DFT results

compound & symmetry & theory & remark & result \\
\hline
W2MoTe6 & P-6m2 & r2SCAN and r2SCAN+rVV10 & signs depend on the cell's orientation & ionic Pockels coefficient r22 0.03 pm/V \\
ZnBeTe2 & Pmn21 & r2SCAN and r2SCAN+rVV10 & signs depend on the cell's orientation & ionic Pockels coefficient r23 0.19 pm/V; ionic Pockels coefficient r42 0.26 pm/V; ionic Pockels coefficient r51 -0.25 pm/V; ionic Pockels coefficient r13 -0.28 pm/V; ionic Pockels coefficient r33 -0.02 pm/V \\
Ca$_{2}$MgBiSb & Cmc2$_{1}$, no. 36 & r2SCAN and r2SCAN+rVV10 & signs depend on the cell's orientation & ionic Pockels coefficient r23 2.21 pm/V; ionic Pockels coefficient r33 2.49 pm/V; ionic Pockels coefficient r13 2.05 pm/V; ionic Pockels coefficient r51 -0.34 pm/V; ionic Pockels coefficient r42 0.21 pm/V \\
Mg3ZnO4 & P-43m & r²SCAN & signs depend on the cell's orientation & ionic Pockels coefficient r41 1.02 pm/V \\
divanadium pentoxide & Fdd2, no. 43 & r²SCAN & signs depend on the cell's orientation & ionic Pockels coefficient r42 -2.75 pm/V; ionic Pockels coefficient r33 -1.90 pm/V; ionic Pockels coefficient r51 -2.36 pm/V; ionic Pockels coefficient r23 -0.08 pm/V; ionic Pockels coefficient r13 0.10 pm/V \\
K$_{2}$ZnSi$_{2}$O$_{6}$ & C222$_{1}$, no. 20 & r²SCAN & signs depend on the cell's orientation & ionic Pockels coefficient r63 0.77 pm/V; ionic Pockels coefficient r41 0.22 pm/V; ionic Pockels coefficient r52 0.01 pm/V \\
LiGaGe-type lithium zinc antimonide & - & r²SCAN & signs depend on the cell's orientation & ionic Pockels coefficient r33 -0.24 pm/V; ionic Pockels coefficient r13 -2.04 pm/V; ionic Pockels coefficient r51 -0.55 pm/V \\
MgZn$_{2}$O$_{3}$ & Cc, no. 9 & r²SCAN & signs depend on the cell's orientation & ionic Pockels coefficient r33 -0.47 pm/V; ionic Pockels coefficient r11 0.50 pm/V; ionic Pockels coefficient r62 -0.44 pm/V; ionic Pockels coefficient r21 -0.44 pm/V; ionic Pockels coefficient r13 0.36 pm/V; ionic Pockels coefficient r51 0.29 pm/V \\